We ran r2SCAN+rVV10 on rhombohedral HfGeTe₃ (R3̄) and found that its volume is 30 Å³/atom.